DFT results

When B31 nickel monosilicide (+1.5% biaxial strain parallel to (001)) is calculated with DFT-PBEsol, the longest distance from Si to its first shell of neighbours is 2.704 Å and the strain normal to the (001) plane is -1.609 %.
When Ge₂Si₂TiV (space group #22) is calculated with DFT-PBE, the longest distance from Si to its first shell of neighbours is 2.819 Å.